DFT results

Na3La9O3(BO3)8 in P-62m was studied in DFT (r2SCAN), where its G-modulus equals 54.5 GPa, its Young's modulus equals 142 GPa, its Poisson's ratio ν equals 0.30, its density ρ equals 5.11 g/cm^3, its bulk modulus under hydrostatic loading equals 116 GPa and its AU equals 0.33. Within r2SCAN + spin-orbit coupling, ordered Cs0.6Li0.4Br0.6Cl0.4 in I4/mmm is found to have a valence-band spin splitting of 0.00 meV, a valence-band spin-splitting coefficient α of 0.00 eV Å, a spin-splitting energy ΔE (CB) of 0.00 meV and a spin-splitting parameter α of the conduction band of 0.00 eV Å. Within DFT (r2SCAN), CoRh6Pt in C2/m is found to have a normalized volume derivative of the magnetic moment, (V/M)(dM/dV) of 2.00 and a bulk modulus under hydrostatic loading of 259 GPa. Within DFT (r2SCAN), Sc2CoZn in Fm-3m is found to have a free-carrier plasma frequency of 4.56 eV, a root-mean-square Fermi velocity of 5.13 ×10⁵ m/s, a ρ0λ product of 12.9 ×10⁻¹⁶ Ω m² and a spin polarization of the current of 57 %. Within DFT (r2SCAN), TaNb2V in P4/mmm is found to have a Fermi-level density of states g(EF) in the presence of SOC of 1.31 per eV per atom and an E_coh (SOC) of 6.19 eV atom⁻¹. Cu2CdF8 in I422 was studied in hybrid DFT (HSE06), where its calculated Eg equals 3.7 eV. BaPd2Ga2 in I4/mmm was studied in DFT (r2SCAN), where its electron occupation of the 4p subshell per gallium atom equals 2.2 and its barycentre of the filled part of the Ga 4p band referenced to the Fermi energy equals -2.44 eV. K2Cd2IrO6 in C2/m was studied in hybrid DFT (HSE06), where its calculated Eg equals 1.6 eV. caesium diuranate in C2/m was studied in r2SCAN shifted to the HSE06 gap, where its direct absorption onset at α = 1 μm⁻¹ equals 3.83 eV, its calculated blueshift of the absorption onset from the bandgap equals 0.31 eV, its direct absorption onset at α = 10 μm⁻¹ equals 4.00 eV, its direct optical absorption coefficient α at λ = 589 nm equals 0.00 per μm and its theoretical maximum power conversion efficiency of a 0.5 μm thick solar cell from direct absorption equals 0.3 %. Within DFT (r2SCAN), BaTaTeO6 in P-31c is found to have a ΔEf of -2.4 eV atom⁻¹. Within r2SCAN+rVV10, TlAcI in R-3m is found to have an EFG Vzz (Tl) of -7.18 ×10²¹ V/m², an asymmetry parameter of the electric field gradient at Tl of 0.00, an EFG Vzz (Ac) of 5.19 ×10²¹ V/m², an asymmetry parameter of the electric field gradient at Ac of 0.00, an EFG Vzz (I) of -3.87 ×10²¹ V/m² and an asymmetry parameter of the electric field gradient at I of 0.00. Within DFT (r2SCAN), Ag2TiV2S6 in C2/m is found to have an electron occupation of the 3p subshell per sulfur atom of 4.7 and a barycentre of the filled part of the S 3p band referenced to the valence band edge Ev of -3.55 eV. Ba2Zn4SnSi3 in P4mm was studied in DFT (r2SCAN), where its ΔEf equals -0.4 eV atom⁻¹. Within r2SCAN+rVV10, MgGaAlTe4 in I-4 is found to have an EFG Vzz (Te) of -28.1 ×10²¹ V/m² and an asymmetry parameter of the electric field gradient at Te of 0.86. Within hybrid DFT (HSE06), Pt5GaP in P4/mmm is found to have a calculated Eg^SOC of 0.00 eV. MoCr2Ge in P42/mmc was studied in DFT (r2SCAN), where its electron occupation of the 4d subshell per molybdenum atom equals 5.4, its barycentre of the filled part of the Mo 4d band referenced to the Fermi energy equals -2.88 eV, its electron occupation of the 3d subshell per chromium atom equals 5.1, its barycentre of the filled part of the Cr 3d band referenced to the Fermi energy equals -2.31 eV, its electron occupation of the 4s subshell per germanium atom equals 1.3 and its barycentre of the filled part of the Ge 4s band referenced to the Fermi energy equals -10.13 eV.